Calculated properties

At the PBEsol ΔSCF on r²SCAN geometries level, a pair made of Hf on the Y site and an O monovacancy in bixbyite Y2O3 (charge +1, on the Y site with 6 O at 2.25 to 2.33 Å, atom: Y with 5 O at 2.22 to 2.32 Å, 2.3 Å from the defect) (remark: such values missed their lab check, which had only other elements) shows a core-level Y 3d binding-energy shift (relative to the same site in the perfect crystal) of 0.04 eV and a core-level Y 3d binding-energy shift (relative to the mean over Y's sites in the perfect crystal) of 0.02 eV. According to HSE06 ΔSCF on r²SCAN geometries, a pair made of Y on the La site and interstitial O in hexagonal La2O3 (P-3m1, #164) (charge -2, on the O site with 4 La at 2.37 to 2.45 Å, atom: Y with 5 O at 2.21 to 2.33 Å, part of the defect) (remark: such values missed their lab check, which had only other elements) has a core-level Y 3d binding-energy shift (relative to Y on La's site at charge 0) of -0.60 eV. At the r²SCAN ΔSCF level, a pair made of O on the N site and Y on the Al site in 2H-AlN (charge +1, atom: Y with 4 N at 2.14 to 2.87 Å and 1 O at 2.19 Å, part of the defect) (remark: such values missed their lab check, which had only other elements) shows a core-level Y 3d binding-energy shift (relative to Y on Al's site at charge 0) of 1.11 eV, an initial-state part of the Y 3d shift (relative to Y on Al's site at charge 0) of 1.08 eV and a final-state (screening) part of the Y 3d shift (relative to Y on Al's site at charge 0) of 0.03 eV. According to r²SCAN ΔSCF, a pair made of Y on the Hf site and the Cu interstitial in monoclinic HfO2 (charge -2, atom: Y with 7 O at 2.15 to 2.36 Å, part of the defect) (remark: such values missed their lab check, which had only other elements) has a core-level Y 3d binding-energy shift (relative to Y on Hf's site at charge -1) of -0.10 eV, an initial-state part of the Y 3d shift (relative to Y on Hf's site at charge -1) of 0.00 eV and a final-state (screening) part of the Y 3d shift (relative to Y on Hf's site at charge -1) of -0.10 eV. At the r²SCAN ΔSCF level, a pair made of Y on the Al site and Y on the Al site in sapphire (Al2O3) (charge 0, atom: Y with 9 O at 2.05 to 3.06 Å, part of the defect) (remark: such values missed their lab check, which had only other elements) shows a core-level Y 3d binding-energy shift (relative to Y on Al's site at charge 0) of 0.04 eV, an initial-state part of the Y 3d shift (relative to Y on Al's site at charge 0) of 0.08 eV and a final-state (screening) part of the Y 3d shift (relative to Y on Al's site at charge 0) of -0.04 eV. At the HSE06 ΔSCF on r²SCAN geometries level, a pair made of F on the O site and Y on the Zr site in monoclinic ZrO2 (P2_1/c, #14) (charge 0, on the O site with 3 Zr at 2.05 to 2.16 Å, atom: Y with 6 O at 2.16 to 2.34 Å and 1 F at 2.24 Å, part of the defect) (remark: such values missed their lab check, which had only other elements) shows a core-level Y 3d binding-energy shift (relative to Y on Zr's site at charge -1) of 0.51 eV. At the PBEsol ΔSCF on r²SCAN geometries level, a pair made of Al on the Hf site and Y on the Hf site in ordered Hf0.5Zr0.5O2 (Pc, #7) (polar orthorhombic phase, Hf and Zr in alternate (001) planes, charge -2, atom: Y with 7 O at 2.16 to 2.45 Å, part of the defect) (remark: such values missed their lab check, which had only other elements) shows a core-level Y 3d binding-energy shift (relative to Y on Hf's site at charge -1) of -0.05 eV. According to HSE06 ΔSCF on r²SCAN geometries, a pair made of Y on the Hf site and an O monovacancy in hafnon (HfSiO4) (charge +1, atom: Y with 7 O at 2.15 to 2.37 Å, part of the defect) (remark: such values missed their lab check, which had only other elements) has a core-level Y 3d binding-energy shift (relative to Y on Hf's site at charge -1) of 1.06 eV. According to r²SCAN ΔSCF, a pair made of Y on the Zr site and an O monovacancy in zircon-type ZrSiO4 (charge +1, atom: Y with 7 O at 2.15 to 2.38 Å, part of the defect) (remark: such values missed their lab check, which had only other elements) has a core-level Y 3d binding-energy shift (relative to Y on Zr's site at charge -1) of 0.96 eV, an initial-state part of the Y 3d shift (relative to Y on Zr's site at charge -1) of 1.00 eV and a final-state (screening) part of the Y 3d shift (relative to Y on Zr's site at charge -1) of -0.04 eV.